We ran r2SCAN on a neutral Mn vacancy in Mn3Ir [Pm-3m] (32-atom cell) (remark: doubtful: the cells may differ in a second way, such as a distortion that only some of them made, so their differences needn't come from the stated change) and found that its largest displacement magnitude among host-lattice atoms is 0.215 Å.
We ran r2SCAN on a neutral N self-interstitial ($\mathrm{N_{i}}$) in ZrTi$_5$N$_6$ [P4/mmm, No. 123] (48-atom simulation cell) and found that its largest displacement magnitude among host-lattice atoms is 0.642 Å.
We ran r2SCAN on the neutral O interstitial ($\mathrm{O_{i}}$) in Hf$_2$Fe$_7$ [C2/m, No. 12] (36-atom simulation cell) and found that its largest displacement magnitude among host-lattice atoms is 0.134 Å.
We ran r2SCAN on a neutral La vacancy ($\mathrm{V_{La}}$) (next to 2 Ir) in La$_5$IrGa$_2$ [Pbam, No. 55] (32-atom simulation cell) and found that its largest displacement magnitude among host-lattice atoms is 0.681 Å.
When the neutral Cu interstitial ($\mathrm{Cu_{i}}$) in TaMo$_3$S$_3$Se$_5$ [P3m1, No. 156] (36-atom simulation cell) is calculated with rev-vdW-DF2, the largest displacement magnitude among host-lattice atoms is 0.115 Å.
When a neutral S interstitial in Y8GeSe3S3 [R-3m] (30-atom cell) is calculated with r2SCAN, the largest displacement magnitude among host-lattice atoms is 0.043 Å.
When the neutral H interstitial ($\mathrm{H_{i}}$) in ZnAl$_4$O$_7$ [C2/c, No. 15] (48-atom simulation cell) is calculated with r2SCAN, the largest displacement magnitude among host-lattice atoms is 0.471 Å.
When a neutral H self-interstitial ($\mathrm{H_{i}}$) in Cs$_5$HF$_4$ [I4/m, No. 87] (30-atom simulation cell) is calculated with PBEsol, the largest displacement magnitude among host-lattice atoms is 0.441 Å.
We ran r2SCAN on a neutral Al self-interstitial ($\mathrm{Al_{i}}$) in LaFeAl$_{11}$ [P$\bar{1}$, No. 2] (26-atom simulation cell) and found that its largest displacement magnitude among host-lattice atoms is 1.821 Å.
We ran PBEsol on a neutral Cd self-interstitial ($\mathrm{Cd_{i}}$) in TlCdSb [Pnma, No. 62] (24-atom simulation cell) and found that its largest displacement magnitude among host-lattice atoms is 0.850 Å.
When a neutral Ga self-interstitial ($\mathrm{Ga_{i}}$) in In$_3$Ga$_2$AlAs$_6$ [Pm, No. 6] (24-atom simulation cell) is calculated with r2SCAN, the largest displacement magnitude among host-lattice atoms is 0.247 Å.
We ran r2SCAN on a neutral He interstitial in VWIr2 [P4/mmm] (32-atom cell) and found that its largest displacement magnitude among host-lattice atoms is 0.303 Å.